First-principles data

substitutional chlorine impurity (Cl_O) in an amorphous oxide of In and Ga in the atomic ratio 1:1, parent site O, CN = 3: Ga 1.83 Å, In 2.11 Å, In 2.16 Å, Fermi level: CBM, references: ½Cl2, ½O2
functional: HSE
remark: a learned potential made the glass; not checked against measurements; one site in one model
formation energy (charge +1): 1.98 eV
formation energy (charge -1): 3.83 eV

overlayer of H atoms on hexagonal MoSi2(10-11) (Si termination), periodic surface cell of 1.07 square nanometres
functional: rev-vdW-DF2
remark: not checked against measurements; the surface itself rearranges
mean formation energy per adsorbate (23.4 per nm², against H2(g)): -0.05 eV

Mo(110), with half a layer of O in threefold hollows (2×1), C atom (bonded to 3 H and N; one of 2 alike) of intact adsorbed 1,3-dimethylimidazol-2-ylidene, coverage 0.89 per nm²
functional: r2SCAN+rVV10
bond length C-H: 1.09 Å
bond length C-N: 1.45 Å
height above the adsorbate-free surface's top heavy atom: 1.9 Å

baddeleyite-type HfO2, native oxygen interstitial complexed with a native oxygen interstitial, charge +1, spin 1/2, about C1 symmetry, nucleus: O with 1 O at 1.46 Å and 3 Hf at 2.11 to 2.37 Å, part of the defect, 3.79 Å from the atom with the most spin
functional: DD-PBE0 on HSE06 geometries
isotropic ¹⁷O hyperfine coupling a: 0.71 MHz
axial ¹⁷O hyperfine coupling b (A∥ = a + 2b): -0.16 MHz
quadrupole coupling eQVzz/h of ¹⁷O: -17.6 MHz
net spin on the atom (in its Voronoi cell): -0.001 electrons

O_i in low-density a-InGaZnO4 (ρ = 5.24 g/cm³), charge 0, as a peroxide ion, with O bonded to In at 2.18 Å, In at 2.21 Å, and O bonded to Ga at 1.96 Å, In at 2.22 Å
functional: r²SCAN
remark: a learned potential made the glass
O-O bond length: 1.478 Å
highest harmonic wavenumber of the defect's atoms, with the host held: 914 cm-1
mean Bader charge of that O: -0.71 e

reaction Ru(EtCp)(dmpd)(g) + 22/3 H2(g) → Ru(s) + 16/3 C2H4(g) + 10/3 CH4(g), dmpd: 2,4-dimethylpentadienyl
functional: CCSD(T) with measured sublimation enthalpies
reaction enthalpy at 298 K: -1.06 eV

planar-constrained hexagonal h-Al0.67Sc0.33N doped with Ti on 18.8% of cation sites and charge-balanced by 6.25% cation vacancies, zero external stress, random alloy modelled by one Al20Sc16Ti9N48 SQS
functional: HSE06 on r2SCAN+rVV10 geometries
remark: not checked against measurements
highest filled level relative to the wurtzite phase's (aligned at the anions): 0.16 eV
lowest empty level relative to the wurtzite phase's (aligned at the anions): -0.05 eV

amorphous Si2N2O with 1.7 NH2, 3.4 OH and 3.4 NH per nm², Ge2H6 adsorbed, 1.18 nm² cell, gas at 10 Pa
functional: transition-state theory on r2SCAN+rVV10
remark: not checked against measurements; one patch of a glass that a learned potential made; the slab has a lower form
log10 of the equilibrium fractional coverage by the intact molecule, ignoring reactions (250 °C): -8.2

4-layer stack of InSe in AbbA BccB CaaC AbbA stacking, stacking listed bottom to top, anions in uppercase
functional: HSE06 on r2SCAN+rVV10 geometries
remark: not checked against measurements; rough at this method's coarser settings
mean electrostatic potential at layer 2's atoms minus layer 1's (from the bottom): 14.0 mV
mean electrostatic potential at layer 3's atoms minus layer 2's (from the bottom): 0.7 mV
mean electrostatic potential at layer 4's atoms minus layer 3's (from the bottom): -13.0 mV

Co at the Σ11 (113)[1-10] symmetric tilt grain boundary in fcc Rh, replacing Rh, 2.78 solute atoms per nm²
functional: LDA + Landauer transport
remark: the same calculation in r2SCAN missed its lab check on pure metals' clean boundaries; what a magnetic solute adds depends strongly on the functional; may not be converged
specific resistance added to the clean boundary's: 0.043 fΩ m²
specific resistance: 0.243 fΩ m²
mean electron reflection probability: 36.4 %
Landauer conductance per area: 1.495 ×10¹⁵ S/m²

a Si vacancy near the interface of pseudomorphic Si0.75Ge0.25 on Si(001), 7.6 Å into the Si0.75Ge0.25 from interface 1, at a site bonded to 1 Ge + 3 Si
functional: HISS
remark: one site in one model; one charge is only metastable; the same calculation in HSE06 missed its lab check
transition level above valence band of Si0.75Ge0.25 (+2/+1): -0.13 eV

alpha-Al2O3, carbon atom occupying an aluminum lattice site complexed with a nitrogen atom occupying an oxygen lattice site, charge -2, C1 symmetry, atom: the defect's C, with 1 N as neighbours
functional: r²SCAN
on-site force constant (stiffest axis, with all other atoms held): 72.7 eV/Å²
on-site force constant (middle axis, with all other atoms held): 12.5 eV/Å²
on-site force constant (softest axis, with all other atoms held): 9.12 eV/Å²